SrBi2Ta2O9 (strontium bismuth tantalate) (Cmc21) / r²SCAN+rVV10 / mh* along c 2.6 m0 / hole effective mass along b 3.8 m0
Ba2Pd6AlSn (C2/m) / r²SCAN / free-carrier plasma energy without interband screening 3.09 eV / minimum Drude plasma frequency over polarization directions 2.59 eV / opaque-surface solar absorptance α_sol 47 % / visible light transmittance of a 10 nm film 25 % / hyperbolic window width 0.00 eV / average imaginary part of the interband relative permittivity (800–2500 nm) 23
NpCe2Rb3S6 (C2/m) / r²SCAN+rVV10 / magnetic polarization J 0.20 T
AlY4Se2S (P2/m) / r²SCAN / avg. Bader vol. (Y) 16.7 Å³ / avg. Bader vol. (Al) 34.0 Å³ / avg. Bader vol. (Se) 32.1 Å³ / avg. Bader vol. (S) 28.8 Å³